Computed values

| compound | symmetry | method | remark | result |
|---|---|---|---|---|
| ordered Mg0.5Cd0.5S0.5Se0.5 | P4/mmm | HSE06 | - | elastic stiffness constant C33 129.2 GPa; elastic stiffness constant C44 39.85 GPa; Poisson's ratio (Voigt–Reuss–Hill average) 0.267; longitudinal sound speed in the polycrystalline material 5.067 km s⁻¹; polycrystalline transverse sound velocity 2.856 km s⁻¹; Debye characteristic temperature from elastic data 345.3 K |
| Ni2AuIn2 | P3m1 | PBEsol | - | elastic stiffness constant C33 261.1 GPa; elastic stiffness constant C44 36.08 GPa; polarization-averaged intraband plasma energy 5.640 eV; intraband plasma energy for polarisation parallel to the basal plane 6.252 eV; intraband plasma frequency ωp (E ∥ c) 4.154 eV; product of resistivity and electron mean free path, averaged over directions 10.17 10⁻¹⁶ Ω m² |
| Mn8Co | I4/mmm | PBEsol | not the ground state; doubtful | elastic stiffness constant C33 423.8 GPa; elastic stiffness constant C44 195.1 GPa; Poisson's ratio (Voigt–Reuss–Hill average) 0.304; longitudinal sound speed in the polycrystalline material 7.452 km s⁻¹; polycrystalline transverse sound velocity 3.955 km s⁻¹; Debye characteristic temperature from elastic data 605.1 K |
| GaZnCa | P63/mmc | HSEsol | - | elastic stiffness constant C33 46.71 GPa; elastic stiffness constant C44 38.96 GPa; Poisson's ratio (Voigt–Reuss–Hill average) 0.177; longitudinal sound speed in the polycrystalline material 4.700 km s⁻¹; polycrystalline transverse sound velocity 2.944 km s⁻¹; Debye characteristic temperature from elastic data 350.4 K |
| Zn2AuCaGe | I4mm | HSE06 | - | elastic stiffness constant C33 122.5 GPa; elastic stiffness constant C44 25.37 GPa; Poisson's ratio (Voigt–Reuss–Hill average) 0.321; longitudinal sound speed in the polycrystalline material 3.864 km s⁻¹; polycrystalline transverse sound velocity 1.984 km s⁻¹; Debye characteristic temperature from elastic data 244.8 K |
| CaAg4Sb2 | R-3m | r²SCAN | - | elastic stiffness constant C33 79.56 GPa; elastic stiffness constant C44 11.30 GPa; Poisson's ratio (Voigt–Reuss–Hill average) 0.379; longitudinal sound speed in the polycrystalline material 3.268 km s⁻¹; polycrystalline transverse sound velocity 1.442 km s⁻¹; Debye characteristic temperature from elastic data 172.0 K |
| Sn2AuAg | P4/mmm | PBEsol | - | elastic stiffness constant C33 105.8 GPa; elastic stiffness constant C44 6.48 GPa; Poisson's ratio (Voigt–Reuss–Hill average) 0.472; longitudinal sound speed in the polycrystalline material 2.876 km s⁻¹; polycrystalline transverse sound velocity 0.658 km s⁻¹; Debye characteristic temperature from elastic data 81.10 K |
| Cu2CaP4 | I4/mmm | PBEsol | - | elastic stiffness constant C33 115.6 GPa; elastic stiffness constant C44 14.36 GPa; Poisson's ratio (Voigt–Reuss–Hill average) 0.384; longitudinal sound speed in the polycrystalline material 5.610 km s⁻¹; polycrystalline transverse sound velocity 2.438 km s⁻¹; Debye characteristic temperature from elastic data 315.3 K |
| Ni7PdSi4 | I-42m | PBEsol | - | elastic stiffness constant C33 215.7 GPa; elastic stiffness constant C44 79.94 GPa; Poisson's ratio (Voigt–Reuss–Hill average) 0.363; longitudinal sound speed in the polycrystalline material 6.105 km s⁻¹; polycrystalline transverse sound velocity 2.834 km s⁻¹; Debye characteristic temperature from elastic data 409.7 K |
| CrZr2N | P-3m1 | PBEsol | - | elastic stiffness constant C33 228.3 GPa; elastic stiffness constant C44 62.10 GPa; highest Gamma-point phonon wavenumber of the calculated cell 512.7 1/cm; maximum site-projected spin moment 2.377 Bohr magnetons; Poisson's ratio (Voigt–Reuss–Hill average) 0.243; longitudinal sound speed in the polycrystalline material 5.884 km s⁻¹ |
| MgRa2F6 | I4/mmm | PBEsol | - | elastic stiffness constant C33 85.30 GPa; elastic stiffness constant C44 36.69 GPa; Poisson's ratio (Voigt–Reuss–Hill average) 0.274; longitudinal sound speed in the polycrystalline material 3.913 km s⁻¹; polycrystalline transverse sound velocity 2.183 km s⁻¹; Debye characteristic temperature from elastic data 290.1 K |
| GaV4Si | P4/mmm | PBEsol | - | elastic stiffness constant C33 320.2 GPa; elastic stiffness constant C44 114.3 GPa; Poisson's ratio (Voigt–Reuss–Hill average) 0.289; longitudinal sound speed in the polycrystalline material 6.990 km s⁻¹; polycrystalline transverse sound velocity 3.807 km s⁻¹; Debye characteristic temperature from elastic data 536.9 K |